{"compound": "rhombohedral ordered Zn₀.₅Cd₀.₅TiO₃", "space_group": "R3, no. 146", "system": "neutral Zn vacancy defect, cell size N_atoms = 40", "method": "LDA", "theoretical largest gap near E_F [eV]": 3.066, "theoretical ε(lowest unoccupied) − ε(highest occupied) [eV]": 0.000}